Computed values

With SG4, we obtain for TlPO4 in I-4 a bulk modulus B_0 of 17 GPa.
Calculations on LiNiBr4 in #82 with AM05+SOC yield a maximum atom-resolved spin moment of 1.458 μ_B and a magnitude of the largest atomic orbital magnetic moment of 0.143 μ_B.